| formula | space group | system | method | remark | result |
|---|---|---|---|---|---|
| Cd6S2Se3Te | #156 | - | HSE | - | calculated widest gap near the Fermi level 0.634 eV; calculated gap between filled and empty levels 0.634 eV |
| Cd5ZnSe5Te | #25 | thallium incorporated on the cadmium sublattice (site 5 of 5), 1 of 10 replaced | TASK | - | calculated widest gap near the Fermi level 0.923 eV; calculated gap between filled and empty levels 0.000 eV |
| Sr4N2HBr | #166 | carbon incorporated on the nitrogen sublattice, 1 of 8 replaced | HSE | doubtful | calculated widest gap near the Fermi level 1.311 eV |
| potassium niobium oxide (KNbO3) | #38 | gallium incorporated on the niobium sublattice, 1 of 6 replaced | r²SCAN | - | calculated widest gap near the Fermi level 2.437 eV; calculated gap between filled and empty levels 0.000 eV |